Computed values

We ran DFT (r2SCAN) on Au substituting for Ir (site 2 of 5) in Hf3VIr12 in P4/mmm (1 in 24) and found that its density of states within about 0.4 eV of the Fermi level is 0.576 states/eV per atom.

We ran DFT-PBEsol on Pt12GaSn3 in P4/mmm and found that its density of states within about 0.4 eV of the Fermi level is 0.391 states/eV per atom.

We ran DFT (r2SCAN) on Fe substituting for Rh in TiRhCo2 in P4/mmm (1 in 8) (remark: doubtful: the cells may be in different spin or electronic states, so their differences needn't come from the stated change) and found that its density of states within about 0.4 eV of the Fermi level is 0.657 states/eV per atom and its net spin moment of the cell is 23.37 μB.

We ran hybrid DFT (HSE06) on lithium at the palladium position (Li_Pd) (site 2 of 4) in Pd₉Hf₂Mg in P4/mmm, #123 (1/18 substitution) and found that its density of states within about 0.4 eV of the Fermi level is 0.192 states/eV per atom.

When platinum at the copper position (Pt_Cu) (site 3 of 5) in InCu₁₀La in Pmmm, #47 (1/20 substitution) is calculated with vdW-DF-C09, the density of states within about 0.4 eV of the Fermi level is 0.410 states/eV per atom.

When O substituting for N in Hf4InGaN2 in P-6m2 (1 in 8) is calculated with DFT-PBEsol, the density of states within about 0.4 eV of the Fermi level is 0.340 states/eV per atom.

We ran DFT-PBEsol on NiRuGe₄ in I4/mcm, #140 and found that its density of states within about 0.4 eV of the Fermi level is 0.407 states/eV per atom, its shear modulus (Hill average) is 58.18 GPa, its Young's modulus (Hill average) is 154.7 GPa, its elastic constant C11 is 258.8 GPa, its elastic constant C12 is 74.46 GPa and its elastic constant C13 is 103.7 GPa.

When hafnium at the lanthanum position (Hf_La) (next to 2 S, 1 Sn and 3 Te) in Sn₂La₆Te₃S in P1̄, #2 (1/18 substitution) is calculated with DFT-PBEsol, the density of states within about 0.4 eV of the Fermi level is 0.452 states/eV per atom.